trigonal V2Fe (space group P-3m1, trigonal), under 2.5 GPa by r2SCAN meta-GGA -> volume 12 Å³/atom
Ba6MgZnSe8 (space group R32) by r2SCAN meta-GGA -> hole mass (harmonic mean over directions) 0.632 m_e